Simulation summary

r2SCAN run on ruthenium aluminide (RuAl) [Pm-3m, no. 221], strained along the (111) plane normal, no lateral cell relaxation (remark: run without spin, though a magnetic state lies lower at the highest stress; past the first instability in r2SCAN) finished: volume change at 36% tensile strain = 36.0 %, volume change at 39% tensile strain = 39.0 %, volume change at 42% tensile strain = 42.0 %
r2SCAN run on niobium (Nb) [Im-3m, no. 229], under [110] uniaxial tensile stress (remark: the structure may change to another form before the highest stress; past the first instability in r2SCAN) finished: volume change at 30% tensile strain = 13.9 %, volume change at 32.5% tensile strain = 15.5 %, volume change at 35% tensile strain = 17.1 %, volume change at 37.5% tensile strain = 18.7 %, volume change at 40% tensile strain = 20.4 %, volume change at 42.5% tensile strain = 22.2 %
r2SCAN run on germanium (Ge) [Fd-3m, no. 227], shear plane (111), shear direction [-1-12], remaining stresses zero finished: volumetric strain at a shear strain of 21% = 0.6 %
r2SCAN run on aluminum nitride (AlN) [P63mc, no. 186], ordered alloy with carbon at a site fraction x = 1/8 on the aluminum sublattice, wurtzite, charge-neutral Al7CN8 supercell, space group P3m1, (10-10)[-12-10] shear, other stress components relaxed (remark: run without spin, though a magnetic state lies lower at the highest stress) finished: volumetric strain at a shear strain of 1.4% = 0.0 %, volumetric strain at a shear strain of 3.5% = 0.0 %, volumetric strain at a shear strain of 7% = 0.0 %, volumetric strain at a shear strain of 10.5% = -0.1 %, volumetric strain at a shear strain of 14% = -0.2 %, volumetric strain at a shear strain of 17.5% = -0.5 %
r2SCAN run on LiNbO3 [R3c], LiNbO3-type structure, in compression along [0001], other stresses relaxed (remark: past the first instability in r2SCAN) finished: (V − V_0)/V_0 at 27% strain in compression = -19.0 %, (V − V_0)/V_0 at 28% strain in compression = -20.3 %, (V − V_0)/V_0 at 28.5% strain in compression = -20.9 %, (V − V_0)/V_0 at 29% strain in compression = -21.5 %, (V − V_0)/V_0 at 29.5% strain in compression = -22.1 %, (V − V_0)/V_0 at 30% strain in compression = -22.6 %
r2SCAN run on gallium oxide (Ga2O3) [C2/m, no. 12], β-Ga₂O₃-type cell with a longest and b shortest, β = 104°, strain applied only perpendicular to the (001) planes, transverse dimensions held constant finished: volume change at 1.2% tensile strain = 1.2 %, volume change at 3% tensile strain = 3.0 %, volume change at 6% tensile strain = 6.0 %, volume change at 7.5% tensile strain = 7.5 %, volume change at 9% tensile strain = 9.0 %
r2SCAN run on C [Fd-3m], ordered alloy with Ga on 1 of 16 C sites, neutral C15Ga cell of symmetry F-43m, in shear on (111) along [11-2], other stresses relaxed finished: volumetric strain at a shear strain of 21% = 0.9 %, volumetric strain at a shear strain of 22.8% = 1.2 %, volumetric strain at a shear strain of 23.6% = 1.4 %, volumetric strain at a shear strain of 24.1% = 1.9 %
r2SCAN run on magnesium oxide (MgO) [Fm-3m, no. 225], shear plane (110), shear direction [1-10], remaining stresses zero (remark: past the first instability in r2SCAN) finished: volumetric strain at a shear strain of 17.5% = 4.5 %, volumetric strain at a shear strain of 21% = 6.3 %, volumetric strain at a shear strain of 24.5% = 8.3 %, volumetric strain at a shear strain of 28% = 10.4 %, volumetric strain at a shear strain of 31.5% = 12.7 %
r2SCAN run on indium phosphide (InP) [F-43m, no. 216], ordered alloy with scandium at a site fraction x = 1/8 on the indium sublattice, electrically neutral F-43m cell of In7ScP8, tensile test along [111], fully relaxed apart from the imposed strain finished: volume change at 1% tensile strain = 0.5 %, volume change at 2.5% tensile strain = 1.2 %, volume change at 5% tensile strain = 2.5 %, volume change at 7.5% tensile strain = 3.9 %, volume change at 10% tensile strain = 5.4 %, volume change at 12.5% tensile strain = 7.1 %
r2SCAN run on hafnium oxide (HfO2) [P21/c, no. 14], baddeleyite type, a < b < c, β = 100°, shear plane (110), shear direction [001], all other σ_ij = 0 finished: volumetric strain at a shear strain of 1.4% = -0.1 %, volumetric strain at a shear strain of 3.5% = -0.2 %, volumetric strain at a shear strain of 7% = -0.4 %, volumetric strain at a shear strain of 10.5% = -0.5 %, volumetric strain at a shear strain of 12.2% = -0.3 %, volumetric strain at a shear strain of 13.1% = 0.0 %
r2SCAN run on gallium arsenide (GaAs) [F-43m, no. 216], ordered alloy with aluminum at a site fraction x = 1/4 on the gallium sublattice, electrically neutral P-43m cell of Ga3AlAs4, tensile test along [111], fully relaxed apart from the imposed strain finished: volume change at 1% tensile strain = 0.7 %, volume change at 2.5% tensile strain = 1.6 %, volume change at 5% tensile strain = 3.4 %, volume change at 7.5% tensile strain = 5.3 %, volume change at 10% tensile strain = 7.3 %, volume change at 12.5% tensile strain = 9.4 %
r2SCAN run on Cu [Fm-3m], under a constant hydrostatic pressure of 4 GPa, in tension along [100], other stresses relaxed, stress and strain counted from the hydrostatic state (remark: past the first instability in r2SCAN) finished: volume change at 10% tensile strain = 2.8 %, volume change at 12.5% tensile strain = 3.9 %, volume change at 15% tensile strain = 5.2 %, volume change at 17.5% tensile strain = 6.6 %, volume change at 20% tensile strain = 8.0 %, volume change at 22.5% tensile strain = 9.5 %
r2SCAN run on Ru [Fm-3m], in tension along [111], other stresses relaxed (remark: past the first instability in r2SCAN) finished: volume change at 20% tensile strain = 13.7 %, volume change at 22.5% tensile strain = 15.4 %, volume change at 25% tensile strain = 16.9 %
r2SCAN run on hafnium nitride (HfN) [Fm-3m, no. 225], shear plane (001), shear direction [110], remaining stresses zero finished: volumetric strain at a shear strain of 1.4% = 0.0 %, volumetric strain at a shear strain of 3.5% = 0.0 %, volumetric strain at a shear strain of 7% = 0.0 %, volumetric strain at a shear strain of 10.5% = 0.1 %, volumetric strain at a shear strain of 14% = 0.2 %, volumetric strain at a shear strain of 17.5% = 0.3 %
r2SCAN run on tungsten (W) [Im-3m, no. 229], relaxed [111] tensile loading at a fixed hydrostatic pressure of 4 GPa, with the pressurized crystal as the stress and strain reference finished: volume change at 15% tensile strain = 6.1 %, volume change at 17.5% tensile strain = 7.3 %, volume change at 20% tensile strain = 8.5 %, volume change at 22.5% tensile strain = 9.6 %, volume change at 25% tensile strain = 10.6 %, volume change at 27.5% tensile strain = 11.4 %
r2SCAN run on GaN [P63mc], wurtzite structure, in compression along [10-10], other stresses relaxed finished: (V − V_0)/V_0 at 0.8% strain in compression = -0.4 %, (V − V_0)/V_0 at 2% strain in compression = -1.0 %, (V − V_0)/V_0 at 4% strain in compression = -2.0 %, (V − V_0)/V_0 at 6% strain in compression = -3.0 %, (V − V_0)/V_0 at 8% strain in compression = -4.0 %, (V − V_0)/V_0 at 10% strain in compression = -5.0 %
r2SCAN run on silica (SiO2) [P3121, no. 152], α-quartz, under hydrostatic tension (remark: the structure may change to another form before the highest stress; past the peak, where the crystal may have given way) finished: change in volume at 19% average linear strain = 68.5 %
r2SCAN run on TaN [P-6m2], WC-type structure, under a constant hydrostatic tension of 2 GPa, in shear on (0001) along [1-100], other stresses relaxed, stress and strain counted from the hydrostatic state finished: volumetric strain at a shear strain of 1.4% = 0.0 %, volumetric strain at a shear strain of 3.5% = 0.1 %, volumetric strain at a shear strain of 7% = 0.4 %, volumetric strain at a shear strain of 10.5% = 0.9 %, volumetric strain at a shear strain of 12.2% = 1.2 %, volumetric strain at a shear strain of 14% = 1.6 %
r2SCAN run on molybdenum (Mo) [Im-3m, no. 229], under [210] uniaxial tensile stress finished: volume change at 13.4% tensile strain = 5.4 %, volume change at 15% tensile strain = 5.7 %, volume change at 17.5% tensile strain = 5.8 %
r2SCAN run on CoSi2 [Fm-3m], fluorite-type structure, in biaxial tension in (110), equal strains in the plane, free along its normal (remark: past the first instability in r2SCAN) finished: dilatation (V − V_0)/V_0 at ε_biaxial = 6% = 4.7 %, dilatation (V − V_0)/V_0 at ε_biaxial = 8% = 5.5 %, dilatation (V − V_0)/V_0 at ε_biaxial = 10% = 6.9 %, dilatation (V − V_0)/V_0 at ε_biaxial = 12% = 8.4 %, dilatation (V − V_0)/V_0 at ε_biaxial = 13.5% = 9.4 %, dilatation (V − V_0)/V_0 at ε_biaxial = 13.8% = 9.4 %
r2SCAN run on silicon carbide (SiC) [P63mc, no. 186], 4H phase, compressed in the [2-1-10] direction, lateral and shear stresses relaxed (remark: past the first instability in r2SCAN) finished: (V − V_0)/V_0 at 18% strain in compression = -14.6 %, (V − V_0)/V_0 at 20% strain in compression = -15.2 %, (V − V_0)/V_0 at 21% strain in compression = -15.3 %, (V − V_0)/V_0 at 22% strain in compression = -15.0 %
r2SCAN run on silicon nitride (Si3N4) [P63/m, no. 176], beta-Si3N4 structure type, [2-1-10] compression test, cell otherwise relaxed (remark: the structure may change to another form before the highest stress) finished: (V − V_0)/V_0 at 25.5% strain in compression = -14.4 %
r2SCAN run on tungsten disilicide (WSi2) [I4/mmm, no. 139], C11b structure, (110)[1-11] shear, all other stress components relaxed finished: volumetric strain at a shear strain of 1.4% = 0.0 %, volumetric strain at a shear strain of 3.5% = 0.1 %, volumetric strain at a shear strain of 7% = 0.3 %, volumetric strain at a shear strain of 10.5% = 0.7 %, volumetric strain at a shear strain of 14% = 1.3 %, volumetric strain at a shear strain of 17.5% = 1.9 %
r2SCAN run on gallium phosphide (GaP) [F-43m, no. 216], under [100] uniaxial tensile stress finished: volume change at 30% tensile strain = 18.8 %, volume change at 32.5% tensile strain = 20.1 %, volume change at 35% tensile strain = 21.2 %, volume change at 37.5% tensile strain = 21.7 %